Calculated properties

Ti4TaN4 (space group I4/m)
functional: WC
remark: doubtful: it includes the strain energy of another functional's geometry
formation energy: -1.90 eV atom⁻¹

InSb5Te9 (space group P3m1)
functional: DFT-HSE06
remark: doubtful: it includes the strain energy of another functional's geometry
formation energy: -0.17 eV atom⁻¹